Calculated properties

We ran r2SCAN+U on rhombohedral KV(SO₄)₂ (R3̄, rhombohedral) (calculated at 600 K) and found that its frequency below which heat is carried (50%) is 81 cm-1 and its frequency below which heat is carried (90%) is 399 cm-1.

When monoclinic In₂Se₅ (Cc, monoclinic) (calculated at 300 K) is calculated with r2SCAN+rVV10, the frequency below which heat is carried (50%) is 29 cm-1 and the frequency below which heat is carried (90%) is 76 cm-1.

We ran r²SCAN on monoclinic Ca₂Nb₂O₇ (calcium pyroniobate) (C2/m, monoclinic) (calculated at 600 K) and found that its frequency below which heat is carried (50%) is 55 cm-1 and its frequency below which heat is carried (90%) is 295 cm-1.

We ran r2SCAN+rVV10 on chalcopyrite MgGeSb₂ (calculated at 600 K) and found that its frequency below which heat is carried (50%) is 29 cm-1 and its frequency below which heat is carried (90%) is 70 cm-1.

When BiScO4 (P2/c) (at 600 K) is calculated with r²SCAN, the frequency below which heat is carried (50%) is 60 cm-1 and the frequency below which heat is carried (90%) is 229 cm-1.

When tetragonal Ag₂MgSiS₄ (I4̄, tetragonal) (calculated at 300 K) is calculated with r²SCAN, the frequency below which heat is carried (50%) is 38 cm-1 and the frequency below which heat is carried (90%) is 225 cm-1.

When orthorhombic Sr₃CuFe₂O₈ (Pmm2, orthorhombic) (calculated at 300 K) is calculated with r2SCAN+U, the frequency below which heat is carried (50%) is 182 cm-1 and the frequency below which heat is carried (90%) is 417 cm-1.

When Ni3B (Pnma) (at 600 K) is calculated with r²SCAN, the frequency below which heat is carried (50%) is 81 cm-1 and the frequency below which heat is carried (90%) is 209 cm-1.

When cotunnite-type barium fluoride (calculated at 300 K) is calculated with r²SCAN, the frequency below which heat is carried (50%) is 46 cm-1 and the frequency below which heat is carried (90%) is 138 cm-1.

When cubic Lu₂Sn₂O₇ (lutetium stannate) (Fd3̄m, cubic) (calculated at 300 K) is calculated with r²SCAN, the frequency below which heat is carried (50%) is 48 cm-1 and the frequency below which heat is carried (90%) is 265 cm-1.

When RbLaO2 (R-3m) (at 600 K) is calculated with r²SCAN, the frequency below which heat is carried (50%) is 78 cm-1 and the frequency below which heat is carried (90%) is 174 cm-1.

We ran r²SCAN on monoclinic CuCdAlS₃ (Cm, monoclinic) (calculated at 600 K) and found that its frequency below which heat is carried (50%) is 32 cm-1 and its frequency below which heat is carried (90%) is 131 cm-1.